DFT results

Compound  Symmetry  System  Theory  Remark  Highest optical phonon frequency at Γ [cm⁻¹]
monoclinic MgBeSe$_2$  Cm, monoclinic  -  PET-OMat-S (machine-learned potential)  without LO-TO splitting  494
trigonal Sc$_3$Y$_2$GaN$_6$  P3m1, trigonal  fixed Sc$_3$In$_2$GaN$_6$ cell  r²SCAN  without LO-TO splitting  714